hybrid DFT (HSE06) gives intermetallic CrRh₂(010) (#63) (6.8-Å-thick slab) a DOS within ~0.2 eV of EF of 0.950 states/eV per atom.

DFT-PBEsol gives intermetallic TiPt₇ (#139) a DOS within ~0.2 eV of EF of 0.875 states/eV per atom, a Voigt–Reuss–Hill shear modulus of 94.83 GPa, a VRH Young's modulus of 255.2 GPa, a stiffness matrix element C11 of 364.3 GPa, a stiffness matrix element C12 of 242.6 GPa and a stiffness matrix element C13 of 222.3 GPa.

r2SCAN+rVV10 predicts that intermetallic Sc₂Co₂Zn(100) (#71) (5.9-Å-thick slab) has a DOS within ~0.2 eV of EF of 0.838 states/eV per atom.

hybrid DFT (HSE06) gives intermetallic AuCu₈(100) (#139) (11.6-Å-thick slab) a DOS within ~0.2 eV of EF of 0.239 states/eV per atom.

DFT-PBEsol predicts that intermetallic Zr₂AuAg(110) (#99) (7.4-Å-thick slab) has a DOS within ~0.2 eV of EF of 0.901 states/eV per atom.

mBEEF gives intermetallic MgLa₃Al₂(110) (#123) (5.3-Å-thick slab) a DOS within ~0.2 eV of EF of 0.953 states/eV per atom.

DFT-PBEsol gives a (112̄0) slab of hafnium zirconium niobium nitride (Hf₂ZrNbN₃) (#160) (6.3-Å-thick slab) a DOS within ~0.2 eV of EF of 0.606 states/eV per atom.

r2SCAN+D3(BJ)+SOC gives barium calcium antimonide (BaCaSb) (#129) a DOS within ~0.2 eV of EF of 1.491 states/eV per atom.

DFT-PBEsol predicts that a (010) slab of lanthanum copper silicide (La₂CuSi₂) (#12) (6.3-Å-thick slab) has a DOS within ~0.2 eV of EF of 0.828 states/eV per atom.

DFT-PBEsol gives the (100) surface of SrMg2PtIn (I4mm) (8.7 Å film) a DOS within ~0.2 eV of EF of 0.610 states/eV per atom.

DFT-PBEsol predicts that intermetallic URuGa(101̄0) (#189) (17.4-Å-thick slab) has a DOS within ~0.2 eV of EF of 1.778 states/eV per atom, a spin polarization around the Fermi energy of 50.67 % and a maximum local spin moment of 1.442 μ_B.

DFT (r2SCAN) gives the (110) surface of CeN (Fm-3m) (3.5 Å film) (remark: doubtful: two programs disagree under PBEsol) a DOS within ~0.2 eV of EF of 4.007 states/eV per atom.

DFT-PBEsol gives Sr2InSn (P21/m) a DOS within ~0.2 eV of EF of 0.582 states/eV per atom, a Voigt–Reuss–Hill shear modulus of 21.98 GPa, a VRH Young's modulus of 54.07 GPa, a Poisson's ratio (Voigt–Reuss–Hill average) of 0.230, a speed of sound (longitudinal, polycrystalline) of 3.559 km s⁻¹ and a polycrystalline shear wave velocity of 2.108 km s⁻¹.

hybrid DFT (HSE06) predicts that TiNbAlN (P-6m2) has a DOS within ~0.2 eV of EF of 0.350 states/eV per atom.

hybrid DFT (HSE06) gives the (11-20) surface of VTlF2 (R-3m) (6.5 Å film) a DOS within ~0.2 eV of EF of 0.222 states/eV per atom, a spin polarization around the Fermi energy of 1.91 % and a maximum local spin moment of 2.412 μ_B.

DFT (r2SCAN) predicts that intermetallic Y₃Cu₂Al(110) (#123) (4.9-Å-thick slab) has a DOS within ~0.2 eV of EF of 1.121 states/eV per atom.